DFT results

Q: What does r2SCAN meta-GGA give for a Ga atom (bonded to 4 O; 3.18 Å from the defect) at an O vacancy holding one H (charge -1; as H on metal; the missing O was bonded to 2 In, 1 Ga and 1 Zn; nearest metals Zn at 1.9 Å, Ga at 2.0 Å, In at 2.6 Å, In at 2.8 Å and Ga at 3.2 Å) in reduced-density amorphous InGaZnO$_{4}$ (ρ = 5.53 g cm⁻³) (remark: such values missed their lab check; a learned potential made the glass; metals trap two of the electrons, and in HSE06 such forms are almost never as stable as charge +1)?
A: The NQCC C_Q for Ga-71 is -26.4 MHz and the asymmetry parameter η of the electric field gradient tensor is 0.89.